Formula & Symmetry & Method & Calculated bandgap [eV] \\
\hline
SrCaN2 & C2/m & hybrid DFT (HSE06) & 1.2 \\